DFT results

According to vdW-DF-cx, Cu₄SiGeSe₆ (space group #8) (remark: doubtful: it includes the strain energy of another functional's geometry) has a Cu₂SiSe₃–Cu₂GeSe₃ mixing energy (Cmc21 endmembers as reference) of 0.072 meV atom⁻¹.